ordered Al₀.₂₅Ga₀.₇₅P (Amm2) by HSE06 (remark: doubtful: it includes the strain energy of another functional's geometry) → ΔE_mix vs. P42/mnm AlP and P42/mnm GaP 2.488 meV per atom
ordered Al₀.₇₅Ga₀.₂₅P (Amm2) by HSE06 (remark: doubtful: it includes the strain energy of another functional's geometry) → ΔE_mix vs. P42/mnm AlP and P42/mnm GaP 2.555 meV per atom